| compound | space group | method | result |
|---|---|---|---|
| CuW₂O₆ | Immm | r²SCAN+U | calculated density 8.37 g/cm³; formation energy with respect to competing phases 101 meV/atom; DOS at the Fermi level 0.14 per eV per atom |
| ordered Hg₁.₅Cd₀.₅InO₅B | Pbam | r2SCAN meta-GGA | calculated density 8.02 g/cm³; formation energy with respect to competing phases 55 meV/atom; atomisation energy per atom 4.16 eV per atom |
| PrPaO4 | I41/amd | r2SCAN meta-GGA | calculated density 8.73 g/cm³; formation energy with respect to competing phases 29 meV/atom |
| NbFeOsAl | F-43m | r2SCAN meta-GGA | calculated density 10.90 g/cm³; formation energy with respect to competing phases 14 meV/atom; atomisation energy per atom 6.09 eV per atom |